Calculations on Cl substituting for Fe (4-fold site) in magnetite (Fe3O4) (Fd-3m) (1 in 12) with hybrid DFT (HSE06) yield a density of states within about 0.4 eV of the Fermi energy of 0.134 states/eV per atom, a spin polarization near E_F of -100 %, a total spin magnetic moment of the cell of 53 Bohr magnetons and a largest local spin magnetic moment μ_spin of 4.128 Bohr magnetons.

With SG4, we obtain for the Au_Pd defect (site 3 of 4) in palladium telluride Pd20Te7 (R-3) (substituted fraction x = 1/20) a density of states within about 0.4 eV of the Fermi energy of 0.452 states/eV per atom.

Calculations on the Au_Pt defect in Zr4PtCu intermetallic (P4/mmm) (substituted fraction x = 1/4) with r²SCAN+rVV10 yield a density of states within about 0.4 eV of the Fermi energy of 0.675 states/eV per atom.

With DFT (r2SCAN), we obtain for the V_Co^0 defect in TiNbMoCo intermetallic (F-43m) (32 atoms/cell) (remark: doubtful) a density of states within about 0.4 eV of the Fermi energy of 0.597 states/eV per atom, a spin polarization near E_F of 8.71 %, a total spin magnetic moment of the cell of 4.258 Bohr magnetons and a largest local spin magnetic moment μ_spin of 1.232 Bohr magnetons.

With DFT-PBEsol, we obtain for a neutral Al interstitial in LuAuAl (P31m) (27-atom cell) a density of states within about 0.4 eV of the Fermi energy of 0.346 states/eV per atom.

Calculations on the Zn_Fe defect (next to 5 Co and 3 Fe) in Fe5Co3 intermetallic (R-3m) (substituted fraction x = 1/20) with DFT-PBEsol yield a density of states within about 0.4 eV of the Fermi energy of 0.658 states/eV per atom, a spin polarization near E_F of -22.43 %, a total spin magnetic moment of the cell of 68.68 Bohr magnetons and a largest local spin magnetic moment μ_spin of 2.735 Bohr magnetons.

Calculations on vanadium at the Ta position in tantalum tungsten germanide TaWGe (P31m) (substituted fraction x = 1/9) with GAM yield a density of states within about 0.4 eV of the Fermi energy of 0.422 states/eV per atom.

With HISS, we obtain for the titanium gallium antimonide Ti5GaSb2 (I4/mcm) a density of states within about 0.4 eV of the Fermi energy of 0.481 states/eV per atom.